DFT results

Within r²SCAN, Cu5Ge2 (R3m) is found to have an unscreened plasma energy of the conduction electrons of 7.48 eV, a minimum principal-axis bare plasma energy ħω_p,min of 7.20 eV, a lowest plasmon energy of 15.27 eV, a plasmonic quality factor −ε1/ε2 at 633 nm of 1.1, a solar absorptance of an opaque sample of 28 % and a daylight transmission at 10 nm thickness of 46 %. Within r²SCAN, K3Ag4F12 (Im-3) is found to have an unscreened plasma energy of the conduction electrons of 3.64 eV, a lowest plasmon energy of 2.96 eV, a width of the transparency window above the plasmon of 3.35 eV, a plasmonic quality factor −ε1/ε2 at 633 nm of 4.2, a solar absorptance of an opaque sample of 27 % and a daylight transmission at 10 nm thickness of 92 %. Within r²SCAN, Hf4C2Bi (R-3m) is found to have an unscreened plasma energy of the conduction electrons of 4.13 eV, a minimum principal-axis bare plasma energy ħω_p,min of 2.63 eV, a lowest plasmon energy of 18.53 eV, a plasmonic quality factor −ε1/ε2 at 633 nm of 0.37, a solar absorptance of an opaque sample of 42 % and a daylight transmission at 10 nm thickness of 38 %. CrPt2Zn (I4/mmm) was studied in r²SCAN, where its unscreened plasma energy of the conduction electrons equals 3.61 eV, its minimum principal-axis bare plasma energy ħω_p,min equals 3.01 eV, its lowest plasmon energy equals 20.53 eV, its plasmonic quality factor −ε1/ε2 at 633 nm equals 0.06, its solar absorptance of an opaque sample equals 38 % and its daylight transmission at 10 nm thickness equals 13 %. CaZn3In (Cmme) was studied in r²SCAN, where its unscreened plasma energy of the conduction electrons equals 6.15 eV, its minimum principal-axis bare plasma energy ħω_p,min equals 6.00 eV, its lowest plasmon energy equals 11.73 eV, its plasmonic quality factor −ε1/ε2 at 633 nm equals 0.53, its solar absorptance of an opaque sample equals 30 % and its daylight transmission at 10 nm thickness equals 29 %. Mg3Pd (P63cm) was studied in r²SCAN, where its unscreened plasma energy of the conduction electrons equals 5.43 eV, its minimum principal-axis bare plasma energy ħω_p,min equals 5.34 eV, its plasmonic quality factor −ε1/ε2 at 633 nm equals 1.2, its solar absorptance of an opaque sample equals 21 %, its daylight transmission at 10 nm thickness equals 34 % and its avg. Im ε_inter for λ from 800 to 2500 nm equals 33. CaLa2SiN (P4/mmm) was studied in r²SCAN, where its unscreened plasma energy of the conduction electrons equals 3.38 eV, its minimum principal-axis bare plasma energy ħω_p,min equals 3.29 eV, its lowest plasmon energy equals 11.74 eV, its solar absorptance of an opaque sample equals 59 %, its daylight transmission at 10 nm thickness equals 36 % and its width of the energy range where the principal components of Re ε differ in sign equals 0.00 eV. Ca2PtIn (Amm2) was studied in r²SCAN, where its unscreened plasma energy of the conduction electrons equals 4.23 eV, its minimum principal-axis bare plasma energy ħω_p,min equals 3.01 eV, its lowest plasmon energy equals 10.25 eV, its plasmonic quality factor −ε1/ε2 at 633 nm equals 0.53, its solar absorptance of an opaque sample equals 39 % and its daylight transmission at 10 nm thickness equals 42 %. YMg2ZrAu4 (P4/mmm) was studied in r²SCAN, where its unscreened plasma energy of the conduction electrons equals 5.55 eV, its minimum principal-axis bare plasma energy ħω_p,min equals 5.50 eV, its lowest plasmon energy equals 11.79 eV, its plasmonic quality factor −ε1/ε2 at 633 nm equals 0.50, its solar absorptance of an opaque sample equals 37 % and its daylight transmission at 10 nm thickness equals 43 %. Within r²SCAN, Sr2Ir4SnAs3 (P-4m2) is found to have an unscreened plasma energy of the conduction electrons of 3.58 eV, a minimum principal-axis bare plasma energy ħω_p,min of 2.74 eV, a lowest plasmon energy of 17.01 eV, a plasmonic quality factor −ε1/ε2 at 633 nm of 0.24, a solar absorptance of an opaque sample of 46 % and a daylight transmission at 10 nm thickness of 36 %. ScMg2Cu (I4/mmm) was studied in r²SCAN, where its unscreened plasma energy of the conduction electrons equals 4.74 eV, its minimum principal-axis bare plasma energy ħω_p,min equals 4.64 eV, its lowest plasmon energy equals 12.12 eV, its plasmonic quality factor −ε1/ε2 at 633 nm equals 0.63, its solar absorptance of an opaque sample equals 34 % and its daylight transmission at 10 nm thickness equals 35 %. Hf2Pt3Au3 (R32) was studied in r²SCAN, where its unscreened plasma energy of the conduction electrons equals 3.63 eV, its minimum principal-axis bare plasma energy ħω_p,min equals 3.08 eV, its lowest plasmon energy equals 11.82 eV, its solar absorptance of an opaque sample equals 48 %, its daylight transmission at 10 nm thickness equals 21 % and its width of the energy range where the principal components of Re ε differ in sign equals 0.00 eV. G-phase Zr6Ni16Ge7 was studied in r²SCAN, where its unscreened plasma energy of the conduction electrons equals 2.05 eV, its lowest plasmon energy equals 18.37 eV, its plasmonic quality factor −ε1/ε2 at 633 nm equals 0.04, its solar absorptance of an opaque sample equals 43 %, its daylight transmission at 10 nm thickness equals 23 % and its avg. Im ε_inter for λ from 800 to 2500 nm equals 42. Within r²SCAN, CaMg2Ga (P4/nmm) is found to have an unscreened plasma energy of the conduction electrons of 4.73 eV, a minimum principal-axis bare plasma energy ħω_p,min of 1.68 eV, a lowest plasmon energy of 11.66 eV, a plasmonic quality factor −ε1/ε2 at 633 nm of 0.72, a solar absorptance of an opaque sample of 28 % and a daylight transmission at 10 nm thickness of 23 %. Sr2Zn4GaSi3 (P-4m2) was studied in r²SCAN, where its unscreened plasma energy of the conduction electrons equals 4.46 eV, its minimum principal-axis bare plasma energy ħω_p,min equals 1.57 eV, its lowest plasmon energy equals 13.59 eV, its solar absorptance of an opaque sample equals 46 %, its daylight transmission at 10 nm thickness equals 24 % and its width of the energy range where the principal components of Re ε differ in sign equals 0.16 eV. Within r²SCAN, YAu4 (I4/m) is found to have an unscreened plasma energy of the conduction electrons of 4.94 eV, a lowest plasmon energy of 11.23 eV, a plasmonic quality factor −ε1/ε2 at 633 nm of 0.34, a solar absorptance of an opaque sample of 40 %, a daylight transmission at 10 nm thickness of 24 % and a width of the energy range where the principal components of Re ε differ in sign of 0.00 eV. ScPd4Ga3 (R-3m) was studied in r²SCAN, where its unscreened plasma energy of the conduction electrons equals 5.56 eV, its minimum principal-axis bare plasma energy ħω_p,min equals 4.74 eV, its lowest plasmon energy equals 13.39 eV, its plasmonic quality factor −ε1/ε2 at 633 nm equals 0.19, its solar absorptance of an opaque sample equals 38 % and its daylight transmission at 10 nm thickness equals 34 %. SrPd4Zn6 (P-6m2) was studied in r²SCAN, where its unscreened plasma energy of the conduction electrons equals 6.00 eV, its minimum principal-axis bare plasma energy ħω_p,min equals 5.59 eV, its lowest plasmon energy equals 11.52 eV, its plasmonic quality factor −ε1/ε2 at 633 nm equals 2.5, its solar absorptance of an opaque sample equals 21 % and its daylight transmission at 10 nm thickness equals 43 %. Within r²SCAN, Sc4Pt2CuAu (R-3m) is found to have an unscreened plasma energy of the conduction electrons of 4.82 eV, a lowest plasmon energy of 12.28 eV, a plasmonic quality factor −ε1/ε2 at 633 nm of 0.79, a solar absorptance of an opaque sample of 38 %, a daylight transmission at 10 nm thickness of 60 % and a width of the energy range where the principal components of Re ε differ in sign of 0.00 eV. Within r²SCAN, TaW (Imma) is found to have an unscreened plasma energy of the conduction electrons of 6.64 eV, a minimum principal-axis bare plasma energy ħω_p,min of 5.73 eV, a plasmonic quality factor −ε1/ε2 at 633 nm of 0.06, a solar absorptance of an opaque sample of 37 %, a daylight transmission at 10 nm thickness of 22 % and an avg. Im ε_inter for λ from 800 to 2500 nm of 33. Zr4C2BiAs (P-6m2) was studied in r²SCAN, where its unscreened plasma energy of the conduction electrons equals 3.74 eV, its minimum principal-axis bare plasma energy ħω_p,min equals 1.71 eV, its lowest plasmon energy equals 18.51 eV, its plasmonic quality factor −ε1/ε2 at 633 nm equals 0.14, its solar absorptance of an opaque sample equals 43 % and its daylight transmission at 10 nm thickness equals 32 %. Ca3PdSi3 (C2/m) was studied in r²SCAN, where its unscreened plasma energy of the conduction electrons equals 2.73 eV, its minimum principal-axis bare plasma energy ħω_p,min equals 1.85 eV, its lowest plasmon energy equals 13.97 eV, its solar absorptance of an opaque sample equals 56 %, its daylight transmission at 10 nm thickness equals 33 % and its width of the energy range where the principal components of Re ε differ in sign equals 0.00 eV. Within r²SCAN, Li3Mg13 (Amm2) is found to have an unscreened plasma energy of the conduction electrons of 5.78 eV, a minimum principal-axis bare plasma energy ħω_p,min of 5.44 eV, a lowest plasmon energy of 10.49 eV, a plasmonic quality factor −ε1/ε2 at 633 nm of 2.4, a solar absorptance of an opaque sample of 15 % and a daylight transmission at 10 nm thickness of 23 %. LaAgGa3 (I4mm) was studied in r²SCAN, where its unscreened plasma energy of the conduction electrons equals 4.32 eV, its minimum principal-axis bare plasma energy ħω_p,min equals 3.55 eV, its lowest plasmon energy equals 13.08 eV, its plasmonic quality factor −ε1/ε2 at 633 nm equals 0.27, its solar absorptance of an opaque sample equals 38 % and its daylight transmission at 10 nm thickness equals 21 %. Pd5In2Sb (I4/mmm) was studied in r²SCAN, where its unscreened plasma energy of the conduction electrons equals 5.60 eV, its minimum principal-axis bare plasma energy ħω_p,min equals 4.65 eV, its lowest plasmon energy equals 12.06 eV, its plasmonic quality factor −ε1/ε2 at 633 nm equals 0.51, its solar absorptance of an opaque sample equals 36 % and its daylight transmission at 10 nm thickness equals 36 %. Mg6Pd2Cu (P-3m1) was studied in r²SCAN, where its unscreened plasma energy of the conduction electrons equals 7.10 eV, its minimum principal-axis bare plasma energy ħω_p,min equals 6.62 eV, its lowest plasmon energy equals 12.17 eV, its plasmonic quality factor −ε1/ε2 at 633 nm equals 0.59, its solar absorptance of an opaque sample equals 24 % and its daylight transmission at 10 nm thickness equals 28 %. Ba3Pd4Sn2 (C2/m) was studied in r²SCAN, where its unscreened plasma energy of the conduction electrons equals 3.33 eV, its minimum principal-axis bare plasma energy ħω_p,min equals 1.22 eV, its lowest plasmon energy equals 9.50 eV, its solar absorptance of an opaque sample equals 46 %, its daylight transmission at 10 nm thickness equals 37 % and its width of the energy range where the principal components of Re ε differ in sign equals 0.45 eV. Within r²SCAN, HfZrRh2 (Cmcm) is found to have an unscreened plasma energy of the conduction electrons of 3.91 eV, a minimum principal-axis bare plasma energy ħω_p,min of 2.32 eV, a lowest plasmon energy of 12.29 eV, a plasmonic quality factor −ε1/ε2 at 633 nm of 0.01, a solar absorptance of an opaque sample of 44 % and a daylight transmission at 10 nm thickness of 27 %. Rh5GeB2 (Immm) was studied in r²SCAN, where its unscreened plasma energy of the conduction electrons equals 3.47 eV, its minimum principal-axis bare plasma energy ħω_p,min equals 2.85 eV, its lowest plasmon energy equals 23.64 eV, its plasmonic quality factor −ε1/ε2 at 633 nm equals 0.16, its solar absorptance of an opaque sample equals 38 % and its daylight transmission at 10 nm thickness equals 18 %. Ta3W2Ir (P4/mmm) was studied in r²SCAN, where its unscreened plasma energy of the conduction electrons equals 4.92 eV, its minimum principal-axis bare plasma energy ħω_p,min equals 4.45 eV, its plasmonic quality factor −ε1/ε2 at 633 nm equals 0.10, its solar absorptance of an opaque sample equals 36 %, its daylight transmission at 10 nm thickness equals 16 % and its width of the energy range where the principal components of Re ε differ in sign equals 0.00 eV. Within r²SCAN, MgCu2Ge (Cmcm) is found to have an unscreened plasma energy of the conduction electrons of 5.73 eV, a minimum principal-axis bare plasma energy ħω_p,min of 5.32 eV, a lowest plasmon energy of 15.52 eV, a plasmonic quality factor −ε1/ε2 at 633 nm of 0.38, a solar absorptance of an opaque sample of 35 % and a daylight transmission at 10 nm thickness of 26 %. Within r²SCAN, La2Pd3Al (P63/mmc) is found to have an unscreened plasma energy of the conduction electrons of 2.86 eV, a minimum principal-axis bare plasma energy ħω_p,min of 2.31 eV, a lowest plasmon energy of 11.97 eV, a plasmonic quality factor −ε1/ε2 at 633 nm of 0.30, a solar absorptance of an opaque sample of 39 % and a daylight transmission at 10 nm thickness of 24 %.